First-principles data

compound & case & functional & remark & log10 of the net rate per site in s⁻¹ at 150 °C, ignoring competing reactions & log10 of the net rate per site in s⁻¹ at 250 °C, ignoring competing reactions & log10 of the net rate per site in s⁻¹ at 350 °C, ignoring competing reactions & log10 of the net rate per site in s⁻¹ at 450 °C, ignoring competing reactions \\
\hline
methyl-functionalized amorphous SiO$_2$ (model of SiOCH) with 2.8 Si-CH$_3$/nm² and 1.4 OH/nm² & reaction O-H* + BuCN → O-(BuCN·H)* (BuCN = pentanenitrile), 1.45 nm² cell, gas at 10 Pa & transition-state theory on rev-vdW-DF2//r2SCAN+rVV10 & this method missed its lab check on sticking probabilities; one patch of a glass that a learned potential made; the product can fall back, so it assumes a further step that takes 1 s; the slab may have a lower form & -14.7 & -12.1 & -10.7 & -11.2 \\